{"compound": "Sr2Pt4Al5", "space_group": "Fmmm", "method": "DFT (r2SCAN)", "principal component of the electric field gradient at the strontium site [×10²¹ V/m²]": -4.14, "strontium electric field gradient (EFG) asymmetry parameter": 0.50, "abs(CQ) for Sr [MHz]": 30.5, "highest pure quadrupole resonance frequency of strontium [MHz]": 4.98}
{"compound": "Li5AsS4Br2", "space_group": "Amm2", "method": "DFT (r2SCAN)", "principal component of the electric field gradient at the arsenic site [×10²¹ V/m²]": -0.22, "arsenic electric field gradient (EFG) asymmetry parameter": 0.16, "abs(CQ) for As [MHz]": 1.64, "highest pure quadrupole resonance frequency of arsenic [MHz]": 0.826, "principal component of the electric field gradient at the bromine site [×10²¹ V/m²]": 5.09, "bromine electric field gradient (EFG) asymmetry parameter": 0.75}
{"compound": "ScMg2Ag8", "space_group": "C2/m", "method": "DFT (r2SCAN)", "principal component of the electric field gradient at the scandium site [×10²¹ V/m²]": -0.76, "scandium electric field gradient (EFG) asymmetry parameter": 0.17, "abs(CQ) for Sc [MHz]": 4.07, "highest pure quadrupole resonance frequency of scandium [MHz]": 0.869, "principal component of the electric field gradient at the magnesium site [×10²¹ V/m²]": 0.38, "magnesium electric field gradient (EFG) asymmetry parameter": 0.54}
{"compound": "Nb2MoCr", "space_group": "P4/mmm", "method": "DFT (r2SCAN)", "principal component of the electric field gradient at the niobium site [×10²¹ V/m²]": -0.19, "niobium electric field gradient (EFG) asymmetry parameter": 0.00, "abs(CQ) for Nb [MHz]": 1.50, "highest pure quadrupole resonance frequency of niobium [MHz]": 0.250, "principal component of the electric field gradient at the chromium site [×10²¹ V/m²]": -1.01, "chromium electric field gradient (EFG) asymmetry parameter": 0.00}